Calculated properties

- orthorhombic Ni₄CoSi₁₀ (Immm, orthorhombic): PET-OMat-S (machine-learned potential) volume 13.1 A^3/atom